{"compound": "ordered W0.75Mo0.25SeS", "space_group": "P-6m2, hexagonal", "method": "r2SCAN+rVV10", "first moment of the normalized tungsten partial phonon density of states [cm⁻¹]": 171, "first moment of the normalized molybdenum partial phonon density of states [cm⁻¹]": 244, "first moment of the normalized selenium partial phonon density of states [cm⁻¹]": 201, "first moment of the normalized sulfur partial phonon density of states [cm⁻¹]": 329}
{"compound": "Sr5Au2O8", "space_group": "I4/mmm, tetragonal", "method": "r2SCAN meta-GGA", "first moment of the normalized strontium partial phonon density of states [cm⁻¹]": 137, "first moment of the normalized gold partial phonon density of states [cm⁻¹]": 149, "first moment of the normalized oxygen partial phonon density of states [cm⁻¹]": 380}